DFT results

| Formula | Space group | System | Method | Relative change in resistivity for a tenfold reduction in the assumed scattering rate [%] | Electronic thermal conductivity κ_e in the paramagnetic state at 600 K from DMFT [W/mK] |
|---|---|---|---|---|---|
| Fe1 Ge1 Mg1 | No. 129 | double counting: fixed, bands: r2scan, kelvin: 600 | r2SCAN+DMFT at 600 K with a fixed double counting | 3 | 6.0 |
| Ba2 O9 Ru3 | No. 197 | double counting: following, bands: r2scan, kelvin: 600 | r2SCAN+DMFT at 600 K | 13 | 3.2 |